Si0.5Ge0.5(100)(2×1) surface with one chlorine atom bonded to each end of every dimer, I atom (bonded to Ge of the surface) of reacted SiH2I2 (split into ClH2ISi (with Cl from the slab, with no bond to the surface) and I (on Ge)), θ = 0.82 nm⁻² | PBEsol ΔSCF on r2SCAN+rVV10 geometries (remark: not checked against measurements; one random arrangement of the alloy; other products may be lower) | core-level I 3d5/2 binding-energy shift (relative to I bonded to Si in gaseous SiH2I2) -1.74 eV
NiSi(010) (clean surface, Pnma indexing, b = shortest axis), I atom (bonded to Ti, and to Ni of the surface; one of 2 alike) of intact adsorbed TiI4, θ = 0.89 nm⁻² | RPBE ΔSCF on r2SCAN+rVV10 geometries (remark: not checked against measurements; the thin slab distorts; the surface is metastable, as it has a lower form; partly dissociated, with a bond stretched by over 18%; at best metastable, as a reacted form is lower) | core-level I 3d5/2 binding-energy shift (relative to I bonded to Ti in gaseous titanium tetraiodide, after adding the adsorbate-free surface's work function) -2.34 eV